DFT results

Formula, System, Functional, Remark, Result
"Si(100)-(2×1), with one F on each dimer atom", surface F atom (bonded to Si; level with the surface's top heavy atom; one of 8 alike), r²SCAN+rVV10, -, internuclear distance of the fluorine-silicon bond 1.60 Å
amorphous SiO2 with 4.1 Si-CH3 groups/nm², "F atom (bonded to Si of the surface) of reacted hexafluorobutadiene (split into C5H3F5 (with CH3 from the slab, with no bond to the surface) and F (on Si)), coverage 0.69 per nm²", r²SCAN+rVV10, "one small patch, and a learned potential made the glass; other products may be lower", fluorine–silicon bond distance to the surface 1.57 Å; z − z(top heavy atom of the adsorbate-free surface) 0.1 Å